DFT-HSE06 run on AlAgSeS in I212121, orthorhombic, under biaxial strain of -3% in the (001) plane finished: theoretical band gap E_g = 2.69 eV
GW (G0W0@PBE) run on InAl3N4 in P3m1 finished: theoretical smallest direct gap = 2.404 eV